At the PBEsol at r2SCAN's lattice level, an interstitial hydrogen atom adjacent to carbon at the silicon position (H(i)–C(Si)) in beta-N4Si3 [P63/m] (charge +1, C1 symmetry, local vibrational mode: the 2nd highest of 5, mainly a stretch of N-C) shows an ω_harm of 1292 cm⁻¹. At the GGA-PBEsol level, the band of the wag of SiH2 bonded to two Si (one mode per cell) at the reacting site after the step Si2H6(g) → Si2H5* + H* (at two bonded surface atoms (bare Si and bare Si)) on otherwise H-covered Si(110) (1.3 nm² cell) (remark: the product may have lower forms) shows a harmonic vibrational wavenumber ν̃ of 675 cm⁻¹. According to GGA-PBEsol, the band of the C-H stretch of CH2 bonded to C and N (the lower in wavenumber of 2 such; one mode per cell) at the reacting site after the step O-H* + O-Hf(NEtMe)3* → (O)2Hf(NEtMe)2* + HNEtMe (earlier: Hf(NEtMe)4 binds at O-H and loses NEtMe as HNEtMe) on amorphous SiO2 surface with 4.1 OH groups per nm² (slab model with a cell area of 1.5 nm²) (remark: such values missed their lab check in r2SCAN+rVV10; one small patch, and a learned potential made the glass; the product may have lower forms) has a harmonic vibrational wavenumber ν̃ of 2872 cm⁻¹. At the PBEsol at r2SCAN's lattice level, an interstitial hydrogen atom adjacent to a carbon-on-silicon antisite (H(i)–C(Si)) in 4H-CSi (4H polytype, charge -1, Cs symmetry, local vibrational mode: the highest of 3, mainly a stretch of C-H) (remark: rough, as the stretch pulls hard on its neighbours) shows an ω_harm of 2205 cm⁻¹.